Calculated properties

With r2SCAN+rVV10, we obtain for the etch step *Hf + *NH2 + HI(g) → *Hf-I + NH3(g) (HI turning NH2 into NH3) on aminated monoclinic HfO₂(001) with 3.8 nm⁻² of bridging NH₂ and 3.8 nm⁻² of bridging OH (periodic surface cell, 1.06 nm² in area) (remark: the surface is metastable, as it has a lower form) a length of the new Hf-I bond in the product of 3.01 Å.